Rb2CuScBr6 (Fm-3m) by r2SCAN => magnetic moment 0.00 μB/atom
CaAsS3 (P21/c) by r2SCAN => magnetic moment 0.00 μB/atom
BaTaS3 (P63/mmc) by vdW-DF-cx => magnetic moment 0.00 μB/atom
CI4 (carbon tetraiodide) (I-42m) by r²SCAN+D4 => magnetic moment 0.00 μB/atom
CuMgBO3 (P21/m) by r²SCAN+rVV10 => magnetic moment 0.00 μB/atom
Ti2NbS6 (P-3m1) by r2SCAN => magnetic moment 0.00 μB/atom
MgZnTe2 (Pmn21) by r²SCAN+rVV10 => magnetic moment 0.00 μB/atom
CsCl-type ZrCu by PBE => magnetic moment 0.20 μB/atom